First-principles data

Formula	System	Method	Remark	log10(k_des/s⁻¹) for molecular desorption at 150 °C
α-cristobalite SiO2(101) slab with 4.9 Si-H terminations per nm² of surface	tricarbonyl(trimethylenemethane)ruthenium adsorbed, 1.63 nm² supercell	transition-state theory on HSE06-D3(BJ)//r2SCAN+rVV10	not checked against measurements	12.3